Simulation summary

## LiTaO2 (space group P63/mmc), vacant O site
hybrid DFT (HSE06) results
acceptor ionization energy (0/−1): 2.07 eV
(0/−1) thermodynamic transition level below the conduction band edge: 0.63 eV
(−1/−2) thermodynamic transition level above the valence band edge: 2.57 eV
(−1/−2) thermodynamic transition level below the conduction band edge: 0.13 eV

## γ-TiAl (space group P4/mmm), dilute Si solute
DFT (r2SCAN) results
remark: it replaces Al
dissolution enthalpy under solute-saturated conditions: 0.68 eV
relaxation volume ΔV_rel: -4.7 Å³ per solute atom

## c-BN, C at the N position adjacent to S at the N position
PBE0 results
complex binding energy for C_N (q = 0) + S_N (q = +1) ⇌ (C_N-S_N) (q = +1) (energy released on pairing): 0.48 eV
complex binding energy for C_N (q = -1) + S_N (q = +1) ⇌ (C_N-S_N) (q = 0) (energy released on pairing): 0.92 eV

## Ta4WMn (space group P4/mmm), (001) surface, ending in Ta over W
DFT (r2SCAN) results
work function Φ: 4.1 eV

## LiSiB6 (space group Cmce), (110)-oriented surface, terminated by B over B and LiSiB4, from the bulk band edges
DFT (r2SCAN) results
VBM depth below vacuum: 4.8 eV

## TlF (space group Pbcm)
hybrid DFT (HSE06) results
calculated monolayer bandgap E_g: 4.48 eV

## MgO (space group Fm-3m), Al on Mg's site next to Al on Mg's site
DFT (r2SCAN) results
complex binding energy for Al_Mg (q = +1) + Al_Mg (q = +1) ⇌ (Al_Mg-Al_Mg) (q = +2) (energy released on pairing): -0.39 eV

## DyMn2O5 (space group Pbam), (100) surface, ending in 2 O over Dy, from the bulk band edges
hybrid DFT (HSE06) results
remark: 4f levels left out
VBM depth below vacuum: 6.4 eV

## Ca3Tl (space group Fm-3m), (110) surface, ending in Ca3Tl over Ca3Tl
DFT (r2SCAN) results
out-of-plane displacement of outer thallium atoms (positive away from the slab centre): -0.24 Å

## Heusler Pd2TiAl (space group Fm-3m), (111) surface, ending in Ti over Pd
DFT (r2SCAN) results
work function Φ: 3.1 eV

## Ba2La3Si3O12F (space group P63/m), (11-21)-oriented surface, terminated by F (out of LaOF) over a half layer of Ba2La4, O, O, 2 O, O, LaO (out of LaOF) and SiO2, from the bulk band edges
DFT (r2SCAN) results
electron affinity χ: 0.0 eV

## Ni3Cu (space group Pm-3m), (110)-oriented surface, terminated by 2 Ni over NiCu
DFT (r2SCAN) results
work function Φ: 4.2 eV

## magnetite (Fe3O4) (space group Fd-3m), (100) surface, ending in Fe2O4 over Fe
DFT (r2SCAN) results
work function Φ: 4.8 eV
experimental value: Fe3O4 (magnetite, Fd-3m): work function 5.2 eV (approximate value)

## L12 TiAl3 (space group Pm-3m), dilute As solute
DFT (r2SCAN) results
remark: it replaces Ti
dissolution enthalpy under solute-saturated conditions: 1.93 eV
relaxation volume ΔV_rel: 4.7 Å³ per solute atom
strongest impurity–vacancy binding energy (vacancy on a neighbouring site): -0.19 eV

## Mn3Al10 (space group P63/mmc), neutral vacant Al site, site 6h at 0.46 0.91 0.25, Al-rich
DFT (r2SCAN) results
remark: ends as Mn on Al's site beside a vacancy of Mn
ΔE_f: 1.4 eV

## Ag2TeSe3 (space group Cc), (13-2) surface, ending in Ag2TeSe3 over Ag2TeSe3
r²SCAN+rVV10 results
work function Φ: 5.1 eV